DFT results

compound  symmetry  case  theory  remark  result
orthorhombic SnSi3O8  Immm, No. 71  -3% (001) biaxial strain, out-of-plane dimension fixed  PBE  -  theoretical smallest valence-to-conduction band gap at the same k-point 4.124 eV
monoclinic SnGe3Si2N8  Pm, No. 6  -  PBE  doubtful  harmonic average of the effective mass of holes over crystal directions 1.688 m_0
SnSiO4  C2  -1.2% biaxial strain in the (010) plane  PBE+D3(BJ)  doubtful  harmonic average of the effective mass of holes over crystal directions 4.978 m_0
orthorhombic InBa2SbTe5  Cmc2_1, No. 36  -  WC  -  harmonic average of the effective mass of holes over crystal directions 0.381 m_0